First-principles data

compound, space group, functional, bulk modulus [GPa]
trigonal LiNaKAs, "P3̄m1, trigonal", r2SCAN meta-GGA, 19
Cs2YAuBi2, Ibam, r2SCAN meta-GGA, 15
trigonal TaSn₃Nd₃PbO₁₄, "P3₁21, trigonal", r2SCAN meta-GGA, 174
Sc3ZrN4, Pm-3m, r2SCAN meta-GGA, 229
monoclinic SnCs₅P₃, "P2₁/c, monoclinic", r2SCAN meta-GGA, 17
monoclinic MnBi₂O₄, "P2₁/c, monoclinic", r2SCAN+U, 36
KMgCrO4F, Pna21, r2SCAN meta-GGA, 42
monoclinic GaScO₃, "C2/m, monoclinic", r2SCAN meta-GGA, 160
orthorhombic VTiO₄, "Cmmm, orthorhombic", DFT (PBEsol), 230
orthorhombic IrRe₂B₆, "Pmmn, orthorhombic", r2SCAN meta-GGA, 318
hexagonal ordered Hf₀.₄Zr₀.₆B₂, "P6/mmm, hexagonal", r2SCAN meta-GGA, 249
tetragonal AlNaKRbH₂F₄, "P4₂/mmc, tetragonal", r2SCAN+rVV10, 46